[DFT-PBE] Si3CGe2 (No. 156): N(E) within ~0.4 eV of E_F = 0.124 states/eV per atom
[DFT-PBE] intermetallic Al2Cu (No. 164), neutral aluminum antisite on the copper site, 27-atom cell: N(E) within ~0.4 eV of E_F = 0.263 states/eV per atom
[SCAN] ordered Ga0.5Al1.5NAs (No. 160): N(E) within ~0.4 eV of E_F = 0.147 states/eV per atom
[DFT (r2SCAN)] Li2Mg (I4/mmm): N(E) within ~0.4 eV of E_F = 0.446 states/eV per atom
[DFT (LDA)] CsCl-type LiHg (Pm-3m): N(E) within ~0.4 eV of E_F = 0.313 states/eV per atom
[DFT (r2SCAN)] LuOs2 (P63/mmc), Ta substituting for Lu, 25% Ta: N(E) within ~0.4 eV of E_F = 0.864 states/eV per atom
[PBE+D3(BJ)] 1T-TaSe2, titanium replacing tantalum, under -3% of biaxial strain in the (0001) plane, 1 in 9: N(E) within ~0.4 eV of E_F = 0.458 states/eV per atom
[PW91] intermetallic TiLi (No. 129): N(E) within ~0.4 eV of E_F = 0.772 states/eV per atom
[DFT (LDA)] TaMoS2Te2 (No. 156) (remark: doubtful): N(E) within ~0.4 eV of E_F = 0.455 states/eV per atom
[DFT-PBEsol] Ga2NP (No. 160), germanium replacing phosphorus, 1 in 7: N(E) within ~0.4 eV of E_F = 0.141 states/eV per atom
[DFT-PBE] Mg2AuZnSn2 (R3m): N(E) within ~0.4 eV of E_F = 0.286 states/eV per atom
[RPBE+SOC] gold gallium tin antimonide (Au2GaSn2Sb) (No. 115) (remark: doubtful): N(E) within ~0.4 eV of E_F = 0.490 states/eV per atom
[vdW-DF-cx] HfNbCP (No. 123): N(E) within ~0.4 eV of E_F = 0.448 states/eV per atom
[DFT-PBE] FeB-type TiSi (No. 62), neutral interstitial carbon atom, 32-atom cell: N(E) within ~0.4 eV of E_F = 0.448 states/eV per atom
[LAK] AgAl3 (P4/mmm), Si substituting for Al (next to 4 Ag and 8 Al), under -1% of biaxial strain in the (001) plane, 8.33% Si: N(E) within ~0.4 eV of E_F = 0.335 states/eV per atom
[DFT-PBE] L12 YAl3: N(E) within ~0.4 eV of E_F = 0.331 states/eV per atom